First-principles data

PBEsol+DMFT at 1000 K, paramagnetic run on rhombohedral MgMnF6 (R-3), double counting: following, bands: pbesol, kelvin: 1000 finished: DMFT spectral gap in the paramagnetic state = 3.29 eV, DMFT long-time local moment along one axis in the paramagnetic state, maximum over sites = 2.95 μB, maximum DMFT instantaneous local moment √⟨m_z²⟩ = 3.10 μB
HSE06 hybrid DFT run on realgar (As4S4) (P21/c) finished: calculated band gap = 2.55 eV; vs measured: band gap = 2.5 eV (realgar)
OFR2 run on B2 FeCo finished: calculated band gap = 0.00 eV; vs measured: FeCo (phase not stated): band gap = 0 eV (metallic, no gap)
r2SCAN meta-GGA run on TlSe-type InGaTe2 (I4/mcm), (100) surface finished: E_surf = 0.17 J m-2